Calculated properties

Crystal	Symmetry	System	Theory	Result
InAl3N4	C2/m	-	GLLB-SC	hole conductivity effective mass (directional harmonic mean) 0.583 m_0
Ni2PdSn	Fm-3m, No. 225	-	optB88-vdW	D(E_F) 0.625 states/eV per atom; average Fermi velocity 5.534 10⁵ m/s
Mo4SSe3Te4	Pm, No. 6	-	HSE06@PBE	theoretical VBM–CBM gap 0.85 eV
MnFePt6	P4/mmm, No. 123	biaxially strained by +0.8% in the (100) plane	PET-OMat-S (machine-learned potential)	volume 15.1 Å3/atom